Calculations on the Li_Cd defect in HgCd7Te8 (#216) (Wyckoff site 24g, x = 0.0, y = 0.25, z = 0.25) with DFT-HSE06 (remark: further charges may be stable) yield a transition level (-/+) above Ev of 0.11 eV and a transition level (-/+) below Ec of 1.16 eV.

Calculations on the Ga_Si–V_Si complex in 4H-SiC with DFT-HSE06 (remark: Ga_Si–v_Si(-4) may not be converged; Ga_Si–v_Si can rearrange into a lower defect) yield a transition level (4-/3-) above Ev of 3.03 eV and a transition level (4-/3-) below Ec of 0.11 eV.

Calculations on the V_Li defect in β-Li3TaO4 (on the 8f position with (x, y, z) = (0.19, 0.12, 0.89)) with DFT-HSE06 (remark: further charges may be stable) yield a transition level (-/+) above Ev of 0.91 eV and a transition level (-/+) below Ec of 5.30 eV.

Calculations on the Mg_Be defect in bromellite (BeO) with r²SCAN with HSE06 band edges (remark: further charges may be stable) yield a transition level (2-/0) above Ev of 9.38 eV and a transition level (2-/0) below Ec of 0.19 eV.